Computed values

- lone CO2 molecule on free-standing monolayer h-BN with a 13-atom three-ring hole centred on one B, each of its 9 rim atoms carrying one H: rev-vdW-DF2 on r²SCAN+rVV10 geometries (remark: r2SCAN+rVV10 missed its lab check on the few such cases measured; partly strain, at r2SCAN+rVV10's lattice constant) energy barrier Eb for crossing the membrane from the physisorption well 0.070 eV